{"compound": "indium gallium zinc oxide", "space_group": "P2/m, No. 10", "system": "O vacancy (V_{O}), cations ordered, O site, first shell of 1 Ga + 3 In with mean distance 2.15 Å, m_tot = 0 μB at q = +2 and 1 μB at q = +1, metastable (not lowest-energy) state at q = +1", "method": "HSE06 hybrid DFT", "remark": "one charge is never the lowest (negative U); such energies were too low in their lab check", "E_abs for electron photoemission to the conduction band from q = +1 (vertical) [eV]": 1.13, "classical (Franck-Condon) emission energy for radiative hole capture at charge +1 [eV]": 1.89}